First-principles data

Calculations on TaB2F8 [C2/m, #12] with r²SCAN+D3(BJ) yield a near-Fermi-level density of states (DOS, window half-width ≈ 0.4 eV) of 0.424 states/eV per atom.
Calculations on TaMn2P2 [I4/mmm, #139] with BLYP yield an enthalpy of formation of -0.26 eV per atom.
Calculations on LaPtSbO6 [P-31c, #163] with revM06 yield a computed VBM–CBM gap of 6.46 eV.
With SOGGA, we obtain for Mn2Fe2PdNi3 [C2/m, #12] (remark: doubtful: it includes the strain energy of another functional's geometry) an enthalpy of formation of -0.01 eV per atom.